First-principles data

Calculations on molybdenum disilicide (No. 139) (Si-rich by 0.2 at.%) with PBEsol + transition-state theory with r2SCAN vibrations (remark: the same calculation in r2SCAN missed its lab check on diffusion in compounds; may not be converged with the cell's size; a lower path may exist) yield a local Arrhenius slope −kB ∂ln D/∂(1/T) at 300 °C for net-transport, non-tracer D of Si within the basal plane of 4.13 eV, a log10 of the mass-transport (not tracer) diffusion coefficient of Si in cm²/s at 100 °C in the basal plane of -55.1, a log10 of the mass-transport (not tracer) diffusion coefficient of Si in cm²/s at 300 °C in the basal plane of -35.7 and a log10 of the mass-transport (not tracer) diffusion coefficient of Si in cm²/s at 400 °C in the basal plane of -30.3.